one-shot HSE06 on r²SCAN+rVV10 orbitals and geometries gives an unsupported 2-cation-layer Hf0.5Zr0.5O2 (111) slab cleaved from the monoclinic P21/c phase (Hf and Zr in alternate planes, bare) (remark: not checked against measurements; the k-mesh can miss a band edge) an ionisation energy (mean of both faces) of 7.87 eV, an electron affinity (mean of both faces) of 2.24 eV and a calculated band gap (counting any surface states) of 5.63 eV.

one-shot HSE06 on r²SCAN+rVV10 orbitals and geometries predicts that an unsupported (011) nanosheet comprising 7 cationic layers of antipolar Pbca-HfO2 (indexed on a 10.0 × 5.2 × 5.0 Å cell, bare) (remark: not checked against measurements; the k-mesh can miss a band edge) has an ionisation energy (mean of both faces) of 7.49 eV, an electron affinity (mean of both faces) of 1.69 eV and a calculated band gap (counting any surface states) of 5.80 eV.

HSE06 on r²SCAN+rVV10 geometries predicts that an unsupported 6-cation-layer ZrO2 (100) slab cleaved from the monoclinic P21/c phase (with 1 HCl taken up on each face per 28 Å² cell) (remark: this method missed its lab check; sensitive to the arrangement of H; the k-mesh can miss a band edge) has an ionisation energy (from the bulk band edge, mean of both faces) of 9.48 eV.